With r²SCAN+SOC, we obtain for LaPt2Si2 (P4/nmm) (remark: doubtful: it includes the strain energy of another functional's geometry) a formation energy of -1.18 eV/atom.
Calculations on CaCdZnSb2 (P3m1) with DFT (PBEsol) yield a formation energy of -0.42 eV/atom.
With DFT (PBEsol), we obtain for Rb2CrF6 (Fm-3m) a formation energy of -2.75 eV/atom.
Measurements on Ni2P (P-62m) find a formation enthalpy of -44 kcal/mol, or -0.636 eV/atom (298 K). Calculations on Fe2P-type dinickel phosphide with LAK (remark: doubtful: it includes the strain energy of another functional's geometry) yield a formation energy of -0.42 eV/atom.
When TiS (P63/mmc) is measured, the formation enthalpy is -65 kcal/mol (298 K). Calculations on TiS (P-6m2) with DFT (PBE) (remark: doubtful: it includes the strain energy of another functional's geometry) yield a formation energy of -1.47 eV/atom.
With r2SCAN meta-GGA, we obtain for Ti2TaPd3Ge3 (Amm2) a formation energy of -0.60 eV/atom.
With SevenNet-0+D3(BJ) (machine-learned potential), we obtain for Bi4Sb4S6Te5Se (Pm) a formation energy of -0.28 eV/atom.
Calculations on GaAlIn2O6 (R3) with vdW-DF-cx yield a formation energy of -2.12 eV/atom.